DFT results

We ran DD-PBE0 on HSE06 geometries on the (Sr_{Zr} + C_{O}) complex in baddeleyite (zirconia) (charge -1, spin 1/2, on the O site with 3 Zr at a mean 2.09 Å, about C1 symmetry, nucleus: Sr with 6 O at 2.29 to 2.50 Å, part of the defect, 2.9 Å from the atom with the most spin) and found that its ⁸⁷Sr quadrupolar coupling constant CQ is 67.5 MHz and its Voronoi spin population of the atom is 0.003 electrons.